Computed values

Ca4BiAs (#107), As-site Si, substitution level 1/5; LDA (remark: doubtful: it includes the strain energy of another functional's geometry); energy of substitution: 1.9 eV
CuBiTeSe (#26), (010) surface plane, 8.7 Å slab; PBE+D3 (remark: doubtful: it includes the strain energy of another functional's geometry); E_surf: 0.3 J/m²
ordered Ta0.5Nb0.5C (#187), (11-20) surface plane, 7.6 Å slab; PBEsol; calculated energy band gap: 0.0 eV
ferroelectric NaNO2, (010) surface plane, 10.8 Å slab; PBEsol; E_vac − E_CBM: 4.3 eV
Ni4TiSi3 (#146); AM05; density of states within about 0.4 eV of the Fermi energy: 0.592 states/eV per atom
LaSO (#64), (110) surface plane, 8.1 Å slab; PBE; E_surf: 0.8 J/m²
Si4GeC3 (P-43m); PBEsol; G_VRH: 104.3 GPa; Young's modulus E in the Hill approximation: 257.9 GPa; SiGe–SiC mixing energy (F-43m endmembers as reference): 397.2 meV per atom; Voigt-Reuss-Hill Poisson ratio ν_VRH: 0.236; HV (empirical estimate): 15.75 GPa; polycrystalline P-wave velocity: 9.140 km/s
La3Mg (Pm-3m), (111) surface, 14.5 Å film; PBE (remark: doubtful); density of states within about 0.2 eV of the Fermi energy: 1.418 states/eV per atom
Co2Cu (#164); PBEsol; formation energy per atom: 0.1 eV per atom
GeC, neutral vacant C site in a sheet, 32-atom supercell; HSE06 (remark: doubtful); E_vac − E_CBM: 4.0 eV
FeRu3 (P63/mmc); PBEsol; formation energy per atom: 0.0 eV per atom
CuPd5P2As2 (#42); PBE; formation energy per atom: -0.1 eV per atom
Na4PdPtAs4 (#12); MACE-MPA-0 (machine-learned potential); formation energy per atom: -0.4 eV per atom
β-Ga2O3, (100) surface plane, 6.1 Å slab; PW91 (remark: doubtful: it includes the strain energy of another functional's geometry); E_surf: 0.5 J/m²
Al2Se3 (#9), neutral vacant Se site (site 1 of 3), 30-atom simulation cell, Al-rich chemical potentials; PBEsol; ΔEf: 0.6 eV
InCu3O2 (#166), O-site F, substitution level 1/8; PBEsol; mean distance between the dopant and its 3 nearest neighbours: 2.532 angstrom; ΔV/V (per-atom volumes): -1.759 %